Q: What does r²SCAN+D3(BJ) give for MgGeO3 (P2_1/m, No. 11)?
A: The CBM effective mass is 0.38 m0.

Q: What does PET-OMat-S (machine-learned potential) give for W3Cr2 (P4/mmm, No. 123) (remark: without LO-TO splitting)?
A: The maximum zone-center phonon frequency (no LO-TO splitting) is 317 cm-1.

Q: What does r²SCAN+rVV10 give for GeSb4STe6 (P-3m1) (remark: doubtful: the gap is so narrow that the bands may be inverted)?
A: The CBM effective mass is 0.12 m0.

Q: What does PBE0+SOC give for BaCaTi2O6 (Pmm2, No. 25) (-2.4% biaxial strain in the (100) plane)?
A: The theoretical bandgap energy is 4.26 eV.

Q: What does PET-MAD-S 1.6 (machine-learned potential) give for BaSiBr6 (Fm-3m, No. 225) (remark: without LO-TO splitting)?
A: The maximum zone-center phonon frequency (no LO-TO splitting) is 318 cm-1.

Q: What does SevenNet-l3i5 (machine-learned potential) give for Y8Fe (P-62m, No. 189)?
A: The V/N is 29.7 Å³ per atom.

Task: estimate the DFT (r2SCAN) result for RbYbS2 (P6_3/mmc, No. 194).
Answer: elastic tensor component C13 25.61 GPa, elastic tensor component C33 91.69 GPa, elastic tensor component C44 28.20 GPa, Hill-averaged Poisson ratio 0.241, isotropic aggregate VP 4.203 km/s and vt (polycrystal) 2.456 km/s

Task: estimate the DFT (r2SCAN) result for TiCo2PtSi5 (P3m1, No. 156) (on the lattice of TiCo2NiSi5).
Answer: mean density of states in a window of roughly ±0.2 eV centred on EF 0.358 states/eV per atom

Q: What does DFT (LDA) give for cubic CsMnCl3 (-1.5% biaxial strain in the (001) plane)?
A: The maximum site-projected spin moment is 4.381 μB.

Task: estimate the WC result for Ba2NiPtO6 (P3m1, No. 156).
Answer: CBM effective mass 2.15 m0

Task: estimate the DFT (LDA) result for Rh3NiCu2 (P4mm, No. 99) (remark: doubtful: it includes the strain energy of another functional's geometry).
Answer: formation energy per atom 0.08 eV per atom

Task: estimate the DFT-PBEsol result for Hg2Cd3Te5 (R3m) (+2% biaxial strain in the (11-20) plane, other dimensions held).
Answer: strain energy 7.203 meV per atom and mean biaxial stress (tension positive) 1.721 GPa

Q: What does DFT-PBEsol give for TaMoW6 (Cmmm, No. 65)?
A: The G_VRH is 142.6 GPa, the aggregate Young's modulus Y (VRH) is 370.2 GPa, the Hill-averaged Poisson ratio is 0.298, the isotropic aggregate VP is 5.233 km/s, the vt (polycrystal) is 2.807 km/s and the elastic Debye temperature θD is 371.7 K.

Q: What does DFT-PBEsol give for BaCuNiF6 (C2)?
A: The net magnetic moment μ is 0.33 Bohr magnetons per atom.

Task: estimate the DFT (LDA) result for Fe5GaGe2 (I4/mmm, No. 139) (remark: without LO-TO splitting).
Answer: maximum zone-center phonon frequency (no LO-TO splitting) 335 cm-1

Task: estimate the r²SCAN-L result for CaMg5Se6 (C2/m).
Answer: directional harmonic mean hole mass ⟨1/mh*⟩⁻¹ 0.436 m0